Computed values

According to BEEF-vdW on rev-vdW-DF2 geometries, an ordered monolayer of the amine C6H7N (R-NH2 → RNH2*, R = phenyl) on unmodified copper (111) (4.55 molecules per nm², 2 per cell) (remark: this kind of calculation missed its lab check; such changes were mostly too negative; not every molecule is bonded to the surface) has a change in work function on coating of -1.33 eV.

At the r2SCAN+rVV10 on rev-vdW-DF2 geometries level, an ordered monolayer of the phosphonic acid C10H6F17O3P (R-PO(OH)2 → RPO3H* + ½ H2, R = 1H,1H,2H,2H-perfluorodecyl) on bare W(110) (2.36 molecules per nm², 1 per cell) (remark: this kind of calculation missed its lab check; such changes were mostly too negative) shows a change in work function on coating of -2.01 eV.

According to rev-vdW-DF2, an ordered monolayer of the carboxylic acid C3H6O2 (R-COOH → RCOO* + H*, R = ethyl, H* on a surface anion) on bare α-Al2O3(0001) (5.11 molecules per nm², 1 per cell) (remark: this kind of calculation missed its lab check; such changes were mostly too negative) has a change in work function on coating (the step in the vacuum level, with no band bending) of -0.61 eV.

At the r2SCAN+rVV10 on rev-vdW-DF2 geometries level, an ordered monolayer of the phosphonic acid C6H6F9O3P (R-PO(OH)2 → RPO3H* + ½ H2, R = 1H,1H,2H,2H-perfluorohexyl) on unmodified molybdenum (110) (2.38 molecules per nm², 1 per cell) (remark: this kind of calculation missed its lab check; such changes were mostly too negative) shows a change in work function on coating of -0.07 eV.

According to rev-vdW-DF2, an ordered monolayer of the aminosilane C11H19NSi (O-H* + R-SiMe2(NMe2) → O-SiMe2R* + HNMe2, R = benzyl) on α-cristobalite SiO2(101) with 4.9 Q³ silanols per nm² (2.45 molecules per nm², 2 per cell) (remark: this kind of calculation missed its lab check; such changes were mostly too negative) has a change in work function on coating (the step in the vacuum level, with no band bending) of -0.65 eV.

According to optB88-vdW on rev-vdW-DF2 geometries, an ordered monolayer of the thiol C12H23F3S (R-SH → RS* + H*, R = 12,12,12-trifluorododecyl, H* on a surface anion) on bare monoclinic HfO2(001) (2.53 molecules per nm², 2 per cell) (remark: this kind of calculation missed its lab check; such changes were mostly too negative; includes a rearrangement of the surface) has a change in work function on coating (the step in the vacuum level, with no band bending) of -0.29 eV.